{"formula": "gaseous AlMe2(hfac)", "case": "name: (hexafluoroacetylacetonato)dimethylaluminium", "xc": "binary-encounter-Bethe (BEB) theory on G0W0 levels//ωB97X-D3(BJ)", "remark": "not checked against measurements", "energy of the electron-impact ionisation cross-section maximum [eV]": 93}
{"formula": "a-GeSe₂", "case": "over 5 cells of 102 atoms", "xc": "r²SCAN+rVV10", "remark": "a learned potential made the glass", "density [g/cm³]": 4.17}
{"formula": "gaseous AlCl3(SMe2)", "case": "name: trichloro(dimethyl sulfide)aluminium", "xc": "G0W0@ωB97X-D3(BJ)//ωB97X-D3(BJ)", "remark": "not checked against measurements", "negative of the energy of occupied level 14 relative to vacuum, counted from the highest, degenerate levels grouped [eV]": 21.2, "negative of the energy of occupied level 15 relative to vacuum, counted from the highest, degenerate levels grouped [eV]": 24.2, "negative of the energy of occupied level 16 relative to vacuum, counted from the highest, degenerate levels grouped [eV]": 24.5, "negative of the energy of occupied level 17 relative to vacuum, counted from the highest, degenerate levels grouped [eV]": 26.6}
{"formula": "amorphous indium gallium zinc oxide with an atomic ratio of In:Ga:Zn = 1:3:2", "case": "In atom (neighbours O at 2.07, 2.07, 2.16, 2.18 and 2.26 Å; nearest metal Ga at 2.89 Å; 5.34 Å from the defect) at an O vacancy holding one H (charge 0; as H on metal; the missing O was bonded to 2 Ga and 1 Zn; nearest metals Ga at 2.0 Å, Zn at 2.0 Å, Ga at 2.1 Å, Ga at 3.4 Å and Zn at 3.9 Å)", "xc": "LAK on r²SCAN geometries", "remark": "a learned potential made the glass; this form is never the stable one in HSE06", "integrated s spin density within the atom's PAW sphere [electrons]": 0.002, "α minus β p-electron population in the atom's PAW sphere [electrons]": 0.000, "d spin density integrated over the atom's PAW sphere [electrons]": 0.000}
{"formula": "bimolecular gas-phase exchange PtHCl(CO)₂ + SiH₄ → PtH₂(CO)₂ + SiH₃Cl", "xc": "PW6B95-D3(BJ)//ωB97X-D3(BJ)", "remark": "not checked against measurements", "enthalpy of reaction at 298 K [kJ mol⁻¹]": -40.4}
{"formula": "Sb_4 on TiN(111):F, with F in all sites of the next N layer", "case": "unreacted with the surface", "xc": "r²SCAN+rVV10", "remark": "this method missed its lab check; the flat form may be barely stable, or a saddle; an idealized termination", "E_upright/heaped − E_flat [eV]": -1.69}
{"formula": "amorphous indium gallium zinc oxide with an atomic ratio of In:Ga:Zn = 2:1:1", "case": "O atom (neighbours Ga at 1.91 Å (which has 4 O), Zn at 1.99 Å (4 O), Zn at 2.06 Å (4 O), In at 2.27 Å (5 O); 2.94 Å from the defect) at an O vacancy with one H 2.0 Å away (charge 0; as H on metal; the missing O was bonded to 2 In and 2 Zn; the metals nearest to the vacant site are In at 2.1 Å, In at 2.2 Å, Zn at 2.2 Å, Zn at 2.4 Å and Zn at 3.4 Å)", "xc": "HSE06 on r²SCAN geometries", "remark": "not checked against measurements; a learned potential made the glass; it may ionize in a larger cell; this form is never the stable one in HSE06", "¹⁷O isotropic hfcc [MHz]": -80.5, "smallest-magnitude principal component of the oxygen-17 hyperfine interaction [MHz]": -71.4, "¹⁷O hyperfine coupling A_yy (intermediate-magnitude principal value) [MHz]": -71.8, "¹⁷O hyperfine tensor eigenvalue of greatest magnitude [MHz]": -98.2}
{"formula": "NH₃(a) + Cl(a) → NH₂(a) + HCl(a) on Ni₂Al₃(101̄1) (Al-terminated)", "xc": "harmonic transition-state theory on RPBE//rev-vdW-DF2", "log₁₀(k_−1/s⁻¹), reverse step, per site with θ = 1 for each reacting adsorbate, T = 300 °C": 8.2}